Calculated properties

## K3TiS3 (space group C2/m), (22-1) surface
r2SCAN results
E_surf: 0.31 J/m2